DFT results

| formula | space group | system | functional | remark | surface energy [J/m2] |
|---|---|---|---|---|---|
| (100) CaZn2GaAl surface | #44 | t_film = 6.1 Å | DFT (r2SCAN) | - | 1.15 |
| (11-20) CsTlTe surface | #156 | t_film = 9.9 Å | PET-MAD-S 1.6 (machine-learned potential) | - | 0.17 |
| (10-11) Ba4Zn2In surface | #166 | t_film = 9.8 Å | vdW-DF | doubtful: it includes the strain energy of another functional's geometry | 0.49 |
| (100) Ni4Zn3Ge surface | #139 | t_film = 7.7 Å | MACE-MPA-0 (machine-learned potential) | - | 1.30 |
| (001) YNi4Sn6 surface | #121 | t_film = 4.6 Å | HSE12s | doubtful: it includes the strain energy of another functional's geometry | 0.99 |
| (10-11) ilmenite-type zinc metagermanate surface | - | t_film = 12.4 Å | rigid-ion Morse (force field) | - | 1.86 |
| (100) SrCoNiP2 surface | #119 | t_film = 3.8 Å | DFT (PBEsol) | - | 1.18 |
| (11-20) MgTiN2 surface | #166 | t_film = 10.5 Å | MACE-MPA-0 (machine-learned potential) | - | 2.33 |
| (010) In2GaP2Sb surface | #8 | t_film = 6.3 Å | r²SCAN+SOC | doubtful: it includes the strain energy of another functional's geometry | 0.62 |
| (001) MnGa12 surface | #204 | t_film = 7.5 Å | DFT (r2SCAN) | doubtful | 0.57 |
| (110) FrRbMnF6 surface | #216 | t_film = 9.4 Å | DFT (PBEsol) | - | 0.13 |
| (110) NbVFe2 surface | #123 | t_film = 7.9 Å | DFT (PBEsol) | doubtful | 2.94 |
| (11-20) WTiSiC3 surface | #156 | t_film = 9.5 Å | mBEEF | doubtful: it includes the strain energy of another functional's geometry | 1.79 |
| Sc2PBi | R-3m | (11-20) surface, 3.8 Å film | DFT (PBEsol) | - | 1.03 |
| (11-20) Sc4Ag2CuAl surface | #166 | t_film = 11.8 Å | DFT (r2SCAN) | - | 1.32 |
| (010) InAl2N3 surface | #9 | t_film = 9.7 Å | DFT (LDA) | doubtful: it includes the strain energy of another functional's geometry | 2.13 |
| (001) MoRh2 surface | #62 | t_film = 16.4 Å | PET-OMat-S (machine-learned potential) | - | 2.70 |
| (101) YScAs surface | #129 | t_film = 7.2 Å | DFT (PBEsol) | - | 1.63 |
| AgCd2GaSe4 | Cm | (010) surface, 6.3 Å film | PBEsol+D3(BJ) | doubtful: it includes the strain energy of another functional's geometry | 0.56 |
| (101) Ruddlesden-Popper Sr3Fe2O6 surface | - | t_film = 11.2 Å | MS-PBEl | not the ground state; doubtful: it includes the strain energy of another functional's geometry | 0.65 |
| (100) perovskite NaOsO3 surface | - | t_film = 10.7 Å | r²SCAN+rVV10 | doubtful: it includes the strain energy of another functional's geometry | 1.48 |
| (100) ordered InP0.2As0.8 surface | #44 | t_film = 8.6 Å | DFT (PBEsol) | - | 0.57 |
| (100) Ca6ZnGa surface | #139 | t_film = 7.8 Å | DFT (LDA) | doubtful: it includes the strain energy of another functional's geometry | 0.65 |
| (100) SrNiGa3 surface | #107 | t_film = 4.3 Å | DFT (PBEsol) | - | 1.05 |
| (110) IrRh2Al3 surface | #123 | t_film = 8.4 Å | PET-MAD-S 1.6 (machine-learned potential) | - | 2.13 |
| (100) Cs2CaCl2I2 surface | #139 | t_film = 13.5 Å | r²SCAN+D4 | - | 0.24 |
| (11-20) CrRh3 surface | #187 | t_film = 5.3 Å | hybrid DFT (HSE06) | doubtful: it includes the strain energy of another functional's geometry | 2.72 |
| (010) AgCuAl surface | #11 | t_film = 11.0 Å | MACE-MPA-0 (machine-learned potential) | - | 0.84 |
| MnCoPt2Ni2 | P2/m | (001) surface, 6.3 Å film | BEEF-vdW | doubtful: it includes the strain energy of another functional's geometry | 1.28 |
| cesium bromide (CsBr) | #194 | (10-10) slab, t_film = 12.9 Å | rMS-RPBEl | doubtful: it includes the strain energy of another functional's geometry | 0.10 |
| (110) MoFe4 surface | #87 | t_film = 9.0 Å | DFT (PBEsol) | - | 3.21 |
| (111) Cu3Au-type Pt3Sn surface | - | t_film = 6.9 Å | DFT (r2SCAN) | - | 1.39 |